Simulation summary

Compound	Space group	Functional	Result
S4 Se2 Sn3	Cm	r²SCAN+D3(BJ)	mean separation ⟨d⟩ between tin and its 6 closest neighbors 2.617 angstrom
ordered Sn0.25Si0.25Ge0.5SSe	C2/m	rVV10	mean separation ⟨d⟩ between tin and its 6 closest neighbors 2.607 angstrom; mean separation ⟨d⟩ between silicon and its 6 closest neighbors 2.412 angstrom
SnPb3Se2Te2	Fmm2	r2SCAN	mean separation ⟨d⟩ between tin and its 6 closest neighbors 3.198 angstrom
SnPb2GeSe8	P2/m	rVV10	mean separation ⟨d⟩ between tin and its 6 closest neighbors 2.959 angstrom; mean separation ⟨d⟩ between lead and its 6 closest neighbors 3.038 angstrom
O4 Sn1 Zr1	C2/m	HSE06	mean separation ⟨d⟩ between tin and its 6 closest neighbors 2.070 angstrom; mean separation ⟨d⟩ between zirconium and its 6 closest neighbors 2.123 angstrom
O6 Se2 Sn1	P21/c	r2SCAN	mean separation ⟨d⟩ between tin and its 6 closest neighbors 2.053 angstrom
Hf3 S8 Sn1	P2	r2SCAN	mean separation ⟨d⟩ between tin and its 6 closest neighbors 2.572 angstrom; mean separation ⟨d⟩ between hafnium and its 6 closest neighbors 2.538 angstrom
O8 Sn3 Ti1	C222	HSE06	mean separation ⟨d⟩ between tin and its 6 closest neighbors 2.052 angstrom